Calculated properties

- vanadium molybdenum silicide VMoSi (P6̄2m, no. 189), at 3 GPa: BLYP density of states within about 0.2 eV of the Fermi level 0.503 states/eV per atom
- Y3Sc2AlN6 (P3m1), P3m1 order with 14% unlike pairs: PET-MAD-S 1.6 (machine-learned potential) energy relative to the P3m1 order with 29% unlike pairs 8.760 meV/atom